Computed values

* SiMe2Cl2 adsorbed on Si(100)-(2×1), with one OH and one H on each dimer, and every OH on the same side of the row, intact molecule, surface coverage 0.85 nm^-2: HSE06-D3//r2SCAN+rVV10 (remark: not checked against measurements) adsorption energy E_ads (negative = exothermic) -0.50 eV